HISS + one-dimensional multiphonon theory with HSE06 coupling gives interstitial O in HfO2 (space group Pca21) (net spin 1 μB at charge +1 and 0 μB at charge 0) (remark: one charge is never the lowest (negative U); such values missed their lab check badly, and real capture can be far faster) a direct multiphonon hole capture cross-section at 300 K, charge state 0 of 8.5e-16 cm². HSE06 + one-dimensional multiphonon theory gives substitutional S in cubic C (space group Fd-3m, cubic) (total magnetization (μB): 0 for q = 0, 1 for q = -1) (remark: such values missed their lab check badly, and real capture can be far faster) an electron capture cross section by direct multiphonon emission at 300 K for the defect in charge state 0 of 1.8e-15 cm², an electron capture cross section by direct multiphonon emission at 150 K for the defect in charge state 0 of 2.7e-15 cm², an electron capture cross section by direct multiphonon emission at 450 K for the defect in charge state 0 of 1.4e-15 cm², an electron trapping coefficient at 300 K via direct multiphonon emission, trap charge state 0 prior to capture of 3e-08 cm³/s and an apparent activation energy for thermally activated electron capture, from σ_n(T) near 300 K, capture at charge 0 of -0.02 eV. HISS + one-dimensional multiphonon theory with HSE06 coupling predicts that a Rh dopant on a Si site in β-CSi (total magnetization (μB): 1 for q = 0, 2 for q = -1) (remark: such values missed their lab check badly, and real capture can be far faster) has an electron capture cross section by direct multiphonon emission at 300 K for the defect in charge state 0 of 2.3e-14 cm². r2SCAN + one-dimensional multiphonon theory with HSE06 coupling gives a defect pair of a Cd dopant on a Ga site and a Ga vacancy in hexagonal GaN (total magnetization (μB): 2 for q = +2, 1 for q = +1) (remark: the same atoms are lower as another defect; one charge would lose its carrier to a band; such values missed their lab check badly, and real capture can be far faster) a direct multiphonon hole capture cross-section at 300 K, charge state +1 of 7.2e-21 cm². DD-r2SCAN + one-dimensional multiphonon theory with HSE06 coupling predicts that a defect pair of a C dopant on an O site and H at an interstitial site in beta-Ga2O3 (3-fold Ga-coordinated O site, mean distance 1.91 Å, total magnetic moment 1 μB for q = +2 and 0 μB for q = +1, metastable configuration for q = +1) (remark: it has rearranged away from the named sites; one charge is never the lowest (negative U); the host also self-traps holes; the repulsion is overstated; depends on where the coupling is taken; such values missed their lab check badly, and real capture can be far faster) has a direct multiphonon hole capture cross-section at 300 K, charge state +1 of 2.2e-22 cm². HSE06 + one-dimensional multiphonon theory predicts that an Os dopant on an Al site in wurtzite AlN (space group P63mc, hexagonal) (total magnetization (μB): 3 for q = -2, 2 for q = -3) (remark: depends on where the coupling is taken; such values missed their lab check badly, and real capture can be far faster) has an electron capture cross section by direct multiphonon emission at 300 K for the defect in charge state -2 of 9.2e-21 cm², an electron capture cross section by direct multiphonon emission at 150 K for the defect in charge state -2 of 1.1e-22 cm², an electron capture cross section by direct multiphonon emission at 450 K for the defect in charge state -2 of 6.5e-20 cm², an electron trapping coefficient at 300 K via direct multiphonon emission, trap charge state -2 prior to capture of 2e-13 cm³/s and an apparent activation energy for thermally activated electron capture, from σ_n(T) near 300 K, capture at charge -2 of 0.14 eV. r2SCAN + one-dimensional multiphonon theory with HSE06 coupling gives a defect pair of a B dopant on a Si site and an O dopant on a N site in β-N4Si3 (space group P63/m, hexagonal) (3-fold Si-coordinated N site, mean distance 1.74 Å, total magnetic moment 1 μB for q = -1 and 0 μB for q = -2, metastable configuration for q = -1) (remark: one charge is never the lowest (negative U); the pair isn't bound at some charges; from an extrapolated curve; other routes probably dominate; such values missed their lab check badly, and real capture can be far faster) a direct multiphonon hole capture cross-section at 300 K, charge state -2 of 5.4e-18 cm². DD-r2SCAN + one-dimensional multiphonon theory with HSE06 coupling predicts that interstitial C in diamond cubic Si (space group Fd-3m) (net spin 1 μB at charge +1 and 0 μB at charge 0) (remark: other routes probably dominate; such values missed their lab check badly, and real capture can be far faster) has an electron capture cross section by direct multiphonon emission at 300 K for the defect in charge state +1 of 1e-23 cm².